Within DFT (r2SCAN), a (100) film of YMn2GeSi (about 8 Å thick, with Re for the outermost Mn) is found to have a density of states N(E) averaged over approximately E<sub>F</sub> ± 0.2 eV of 0.714 states/eV per atom. Within DFT (PBEsol), the (100) surface of PbSnS2 in Pmmn (8.2 Å film) is found to have an avg. NN distance r<sub>NN</sub> of 2.642 Å, a separation of the film's two opposite outermost atomic planes of 6.461 Å and a shortest interatomic contact of 2.603 Å.